Simulation summary

Formula & Method & Result \\
\hline
2H-AlN & DFT-r2SCAN & lattice dilation term of the bandgap temperature coefficient at 300 K -0.11 meV/K; band gap shift due to zero-point lattice expansion -84 meV; thermal expansion contribution to the band gap renormalization at 300 K (including zero-point expansion) -96 meV \\
chalcopyrite SnZnAs2 & DFT-r2SCAN & explicit (electron-phonon) part of the temperature derivative of the energy gap at 300 K -0.17 meV/K; constant-volume zero-point band-gap renormalisation -21 meV; vibrational correction to the static bandgap at 300 K without lattice expansion -58 meV \\